DFT results

formula, case, method, Bader charge of one Ge atom 4.4 Å from the defect center [e], "Ge Bader charge (mean of 2 atoms, 4.5 Å from defect centre) [e]"
germanium, "pair made of an Al substitutional and an O interstitial (Al_Ge–O_i), expt. lattice, Q = -1", DFT-r2SCAN, -0.01, -0.01